Computed values

At the PBE level, the Fe-Co-Pt compound Fe3Co2Pt [No. 123] shows a bulk modulus B of 193 GPa.

According to PET-OMat-S (machine-learned potential), Ni3Al4 [R-3m] has a bulk modulus B of 123 GPa.

According to PET-OMAD-S+D3(BJ) (machine-learned potential), Sb4Te5Se [No. 6] has a bulk modulus B of 48 GPa.

At the MACE-MPA-0 (machine-learned potential) level, zirconium vanadium sulfide (ZrVS4) [No. 7] shows a bulk modulus B of 84 GPa.

At the MACE-MPA-0 (machine-learned potential) level, Cs2NaLiSiO4 [P1] shows a bulk modulus B of 37 GPa.

According to PET-OMat-S (machine-learned potential), TiMoW2Fe8 [P3m1] has a bulk modulus B of 170 GPa.

According to MACE-MPA-0 (machine-learned potential), Cd2Zn2SnGeO8 [Pmm2] has a bulk modulus B of 132 GPa.

At the PBE level, Cd4P6ICl [C2] shows a bulk modulus B of 43 GPa.